Compound  Space group  System  Theory  Result
ThCr2Si2-type LaCo₂P₂  -  -  r²SCAN  mean force-constant self-term for La 96 N/m; mean force-constant self-term for Co 186 N/m; mean force-constant self-term for P 191 N/m
hexagonal indium iodate  P6₃  at 600 K  r²SCAN  frequency below which phonons contribute 50% of κL in 100 nm grains 30 cm⁻¹; frequency below which phonons contribute 90% of κL in 100 nm grains 217 cm⁻¹
Sr4GaTaO8  Cmmm  -  r²SCAN  mean force-constant self-term for Sr 115 N/m; mean force-constant self-term for Ga 270 N/m; mean force-constant self-term for Ta 557 N/m; mean force-constant self-term for O 178 N/m
monoclinic KBe₂B₃O₇  C2/c  -  r²SCAN  vib. free energy (50 K) 116 meV per atom; vib. free energy (100 K) 115 meV per atom; vib. free energy (200 K) 109 meV per atom; vib. free energy (298 K) 98 meV per atom; vib. free energy (600 K) 38 meV per atom; vib. free energy (1000 K) -90 meV per atom